Calculated properties

[EAM (force field)] Ta5Mo3 (space group R32, no. 155): volume = 17.3 Å³ per atom
[RPBE] Nb3V3Sn2 (space group R32, no. 155), +1.6% biaxial strain in the (0001) plane: density of states within about 0.2 eV of the Fermi level = 1.236 states/eV per atom
[HSE06] tetragonal zirconium oxide, +3% biaxial strain in the (001) plane: calculated smallest direct gap = 5.195 eV [experimental value: ZrO2 (tetragonal, P42/nmc): smallest direct gap = 5.87 eV (film, nanostructure, 5 nm layers in Al2O3 nanolaminate, Al2O3 absorption subtracted, optical transmission and reflection)]
[revPBE] ordered Ga0.5Al1.5BAs3 (space group Cm, no. 8): mean electron mass = 0.22 electron masses
[PBE0] Na2MgSe2 (space group Ibam, no. 72), +2.4% uniaxial strain along [001]: calculated band gap = 3.77 eV
[PBE+D3(BJ)] GeSi2O6 (space group C222, no. 21) (remark: doubtful): hole mass (harmonic mean over directions) = 3.059 m_e
[PBE] LaGaO3 (space group Pm-3m): energy of formation = -2.58 eV per atom
[LAK] Sc3AlN4 (space group R-3m): calculated smallest direct gap = 2.151 eV
[r2SCAN] HfCSi2Te8 (space group P3m1): calculated band gap = 0.00 eV
[PBE] Pb2AlTaO6 (space group P4/mmm, no. 123), -0.5% biaxial strain in the (001) plane: hole mass (harmonic mean over directions) = 0.517 m_e, energy relative to the unstrained cell = 0.772 meV/atom, mean in-plane stress, positive in tension = -1.735 GPa
[PBEsol] SrSi2 (strontium disilicide) (space group P4132, no. 213), -3% biaxial strain in the (111) plane: lowest optical phonon at the zone centre (negative if imaginary) = 60.64 cm⁻¹
[PBE+D3(BJ)] 2H-tantalum disulphide (space group P63/mmc, no. 194): lowest optical phonon at the zone centre (negative if imaginary) = 30.97 cm⁻¹